First-principles data

* MgTi2Mo (110) (space group P4/mmm, #123), d_slab = 11.4 Å: WC (remark: doubtful: it includes the strain energy of another functional's geometry) E_surf 2.00 J m-2
* PdCu8 (100) (space group I4/mmm, #139), d_slab = 11.5 Å: DFT-r2SCAN E_surf 1.81 J m-2
* Ba2Pt3 (110) (space group Cmce, #64), d_slab = 4.9 Å: BEEF-vdW (remark: doubtful: it includes the strain energy of another functional's geometry) E_surf 0.81 J m-2
* KTlI2 (11-20) (space group R-3m, #166), d_slab = 9.8 Å: DFT-HSE06 E_surf 0.14 J m-2
* RhAu2Zn3 (110) (space group P4/mmm, #123), d_slab = 6.4 Å: DFT-PBEsol E_surf 1.31 J m-2
* MgSc2Hf (10-10) (space group R-3m, #166), d_slab = 4.6 Å: DFT-PBEsol E_surf 1.43 J m-2
* ScHfN (space group P3m1), (11-20) surface, 8.0 Å film: rMS-RPBEl (remark: doubtful: it includes the strain energy of another functional's geometry) E_surf 1.79 J m-2
* Y4CuZn2Ga (11-20) (space group R-3m, #166), d_slab = 4.9 Å: DFT-r2SCAN E_surf 1.16 J m-2
* TiMnGaC (10-10) (space group P63mc, #186), d_slab = 7.7 Å: MACE-MPA-0 (machine-learned potential) E_surf 2.20 J m-2
* BeP2 (space group C2/c), (001) surface, 3.7 Å film: DFT-r2SCAN E_surf 1.50 J m-2
* Cd4FeOSe4 (space group I-4), (100) surface, 4.5 Å film: DFT-HSE06 (remark: doubtful: it includes the strain energy of another functional's geometry) E_surf 0.61 J m-2
* V2Pd3 (110) (space group I4/mmm, #139), d_slab = 5.7 Å: HISS (remark: doubtful: it includes the strain energy of another functional's geometry) E_surf 1.94 J m-2
* ordered In0.5Ga0.5As (100) (space group P-4m2, #115), d_slab = 18.7 Å: DFT-HSE06 E_surf 0.57 J m-2
* Sc2Mn2Ga2C (010) (space group C2/m, #12), d_slab = 4.9 Å: DFT-HSE06 (remark: doubtful: it includes the strain energy of another functional's geometry) E_surf 0.59 J m-2
* La3CoGa3Sn2 (10-10) (space group P-62m, #189), d_slab = 19.2 Å: DFT-PBEsol E_surf 0.84 J m-2
* TbHO2 (space group P21/m), (010) surface, 7.3 Å film: PBEsol+SOC E_surf 0.97 J m-2
* AgCu5 (100) (space group Cmmm, #65), d_slab = 10.9 Å: r²SCAN+SOC E_surf 1.50 J m-2
* Ca2Rh (111) (space group Fm-3m, #225), d_slab = 7.9 Å: CHGNet 0.3.0 (machine-learned potential) E_surf 0.46 J m-2
* Y2RhAl4Ge2 (001) (space group I4/mmm, #139), d_slab = 9.8 Å: DFT-HSE06 (remark: doubtful: it includes the strain energy of another functional's geometry) E_surf 1.04 J m-2
* ordered PbSe0.8Te0.2 (100) (space group I4/mmm, #139), d_slab = 8.7 Å: r²SCAN+SOC (remark: doubtful: it includes the strain energy of another functional's geometry) E_surf 0.23 J m-2
* Pb2SnSSe2 (100) (space group Imm2, #44), d_slab = 8.5 Å: DFT (LDA) (remark: doubtful: it includes the strain energy of another functional's geometry) E_surf 0.43 J m-2
* Pt2Pd7 (space group P-62m), (10-10) surface, 19.7 Å film: DFT-PBEsol E_surf 1.75 J m-2
* Hf4GeSi (space group I422), (100) surface, 13.1 Å film: PET-OMat-S (machine-learned potential) E_surf 2.27 J m-2
* InGa2AlO6 (space group R-3), (11-20) surface, 5.2 Å film: DFT-r2SCAN E_surf 1.31 J m-2